| compound | space group | case | theory | remark | result |
|---|---|---|---|---|---|
| ordered Mn<sub>3</sub>Si<sub>0.25</sub>Ge<sub>0.75</sub> | Pm-3m, cubic | - | PBEsol+DMFT | - | calculated bandgap 0.00 eV |
| (010) Pb<sub>3</sub>S<sub>2</sub>Te surface | C2/c, monoclinic | 19.5 Å thick film | HISS | - | calculated minimum direct band gap 0.904 eV |
| spinel ZnGa2O4 | Fd-3m | Hf substituting for Zn, 1 in 8 | DFT-HSE06 | doubtful: it includes the strain energy of another functional's geometry | substitution energy E<sub>sub</sub> 0.31 eV |
| Sn<sub>6</sub>S<sub>5</sub> | C2/m, monoclinic | - | DFT-PBEsol | - | atomic volume 23.6 Å3/atom |
| In<sub>2</sub>AlBSb<sub>4</sub> | Cm, monoclinic | - | DFT-PBEsol | - | compression modulus 52 GPa |
| Ta4Al3 | P6/mmm | Hf substituting for Ta (8-fold site), 1 in 16 | MACE-MPA-0 (machine-learned potential) | - | substitution energy E<sub>sub</sub> 0.06 eV |
| HfZr<sub>2</sub>TaSe<sub>8</sub> | C2/m, monoclinic | antimony incorporated on the selenium sublattice (site 4 of 4), 1 of 16 replaced | DFT (LDA) | - | electronic density of states near the Fermi level (within about 0.4 eV) 0.402 states/eV per atom |
| ZrSe<sub>2</sub>I<sub>2</sub> | C2/m, monoclinic | free-standing 2D crystal, thickness of 3 layers | HSE06+D3 | - | ionisation energy 6.30 eV |
| ordered Hg<sub>0.75</sub>Zn<sub>0.25</sub>Te | Amm2, orthorhombic | - | DFT-r2SCAN | - | a 4.557 Å; lattice constant b 9.135 Å; unit cell dimension c 12.94 Å |
| YSc4AlN6 | C2/m | (100) surface, 4.7 Å film | r2SCAN+D3(BJ) | doubtful: the cell's symmetry or starting geometry may have kept it from a lower structure | specific surface energy 3.55 J/m^2 |
| Sr<sub>3</sub>MgC<sub>8</sub> | Cm, monoclinic | - | DFT-HSE06 | - | E<sub>f</sub> 0.11 eV/atom |
| (10-10) Ca<sub>3</sub>AuIn<sub>3</sub>Ge<sub>2</sub> surface | P-62m, hexagonal | 6.3 Å thick film | r2SCAN+SOC | - | electronic density of states near the Fermi level (within about 0.2 eV) 0.760 states/eV per atom |
| VCuGa<sub>2</sub> | P4/mmm, tetragonal | - | HSE12s | - | electronic density of states near the Fermi level (within about 0.4 eV) 0.231 states/eV per atom |
| W<sub>2</sub>BC<sub>2</sub> | Imm2, orthorhombic | - | revTPSS | doubtful: it includes the strain energy of another functional's geometry | E<sub>f</sub> 0.38 eV/atom |
| RhTeCl | C2/m, monoclinic | - | r2SCAN+D3(BJ) | - | atomic volume 23.2 Å3/atom |
| ordered Ga<sub>0.4</sub>Al<sub>0.6</sub>As<sub>0.6</sub>Sb<sub>0.4</sub> | Imm2, orthorhombic | - | DFT (LDA) | doubtful: it includes the strain energy of another functional's geometry | E<sub>f</sub> -0.28 eV/atom |